First-principles data

Crystal; Case; Method; TS distance between the two Si atoms that become bonded [Å]; d(H–Si) at the TS (bond formed) [Å]; d(Si–H) at the TS (bond cleaved) [Å]; Lower bound on the TS imaginary frequency [cm-1]
clean Si(001)-(2×1) surface; reaction SiH4(g) → SiH3* + H* (dissociative adsorption) at neighbouring atoms of two dimers in one row (bare Si and bare Si), 2.36 nm² cell; r2SCAN+rVV10; 2.91; 1.74; 1.68; 228